At the HSE06 on r²SCAN geometries level, a Ga atom (bonded to 5 O at 1.87 to 2.13 Å) in non-crystalline In-Ga oxide of metal composition In:Ga = 1:5 (defect-free, quenched sample 3) (remark: such values missed their lab check; a learned potential made the glass) shows a quadrupole coupling C_Q of ⁷¹Ga of -18.0 MHz.
According to r²SCAN, a Ga atom (bonded to 4 O; 3.08 Å from the defect) at interstitial H (charge -1; as H on metal; nearest metals Ga at 1.7 Å, Zn at 1.8 Å, Ga at 2.2 Å, Zn at 3.0 Å and Ga at 3.1 Å) in amorphous Ga-Zn oxide (Ga:Zn = 2:1) (remark: such values missed their lab check; a learned potential made the glass; usually not the lowest form at this charge) has a quadrupole coupling C_Q of ⁷¹Ga of 20.9 MHz and a field-gradient asymmetry η of 0.52.
According to LAK on r²SCAN geometries, a Ga atom (bonded to 5 O; to 6 O without the defect; 2.15 Å from the defect) at an O vacancy (charge +2; the missing O was bonded to 3 Ga; nearest metals Ga at 2.2 Å, Ga at 2.4 Å, Ga at 2.5 Å, Ga at 2.5 Å and Ga at 2.8 Å) in amorphous Ga-Zn oxide (Ga:Zn = 5:1) (remark: such values missed their lab check; a learned potential made the glass; includes a lasting rearrangement of the glass) has a quadrupole coupling C_Q of ⁷¹Ga of -12.5 MHz.
According to r²SCAN, a Ga atom (neighbours O at 1.79, 1.86, 1.87 and 1.91 Å; nearest metal Ga at 3.20 Å; 2.1 Å from the defect) at an O vacancy (charge +2; the missing O was bonded to 3 Ga; nearest metals Ga at 1.9 Å, Ga at 2.1 Å, Ga at 2.4 Å, Ga at 3.1 Å and In at 3.3 Å) in amorphous In-Ga oxide (In:Ga = 1:2) (remark: such values missed their lab check; a learned potential made the glass) has a quadrupole coupling C_Q of ⁷¹Ga of -15.4 MHz and a field-gradient asymmetry η of 0.31.
At the HSE06 on r²SCAN geometries level, a Ga atom (bonded to 5 O; 3.16 Å from the defect) at interstitial H (charge -1; as H on metal; nearest metals Zn at 1.6 Å, Zn at 1.7 Å, Ga at 3.2 Å, Ga at 3.2 Å and Ga at 3.5 Å) in non-crystalline Ga-Zn oxide of metal composition Ga:Zn = 1:1 (remark: such values missed their lab check; a learned potential made the glass; usually not the lowest form at this charge; includes a lasting rearrangement of the glass) shows a quadrupole coupling C_Q of ⁷¹Ga of 21.5 MHz.